According to r²SCAN on r²SCAN+rVV10 geometries, the adsorbed product of the step O-GaEt2* + NH3 → O-GaEt(NH2)* + C2H6 (earlier: GaEt3 binds at O-H and loses Et as C2H6) on α-cristobalite SiO2 (101) with silanol number αOH = 4.9 nm⁻² (single silanols) (coverage 0.61 per nm²) (remark: the product may have lower forms) has an adsorbate-induced vacuum level shift relative to the adsorbate-free surface of -0.40 eV.
At the r²SCAN on r²SCAN+rVV10 geometries level, intact adsorbed Cl2 on bare monoclinic HfO2(001) (coverage 0.95 per nm²) (remark: the surface is metastable, as it has a lower form; partly dissociated, with a bond stretched by over 18%; at best metastable, as a reacted form is lower; a bond of the surface opens) shows an adsorbate-induced vacuum level shift relative to the adsorbate-free surface of 0.07 eV.
At the r²SCAN on r²SCAN+rVV10 geometries level, intact adsorbed SiH3(NiPr2) on clean AlN(10-10) surface (coverage 1.08 per nm²) (remark: at best metastable, as a reacted form is lower) shows an adsorbate-induced vacuum level shift relative to the adsorbate-free surface of -1.39 eV.
At the r²SCAN on r²SCAN+rVV10 geometries level, intact adsorbed H2Se on bare α-Al2O3(0001) (coverage 0.73 per nm²) (remark: at best metastable, as a reacted form is lower) shows an adsorbate-induced vacuum level shift relative to the adsorbate-free surface of -0.28 eV.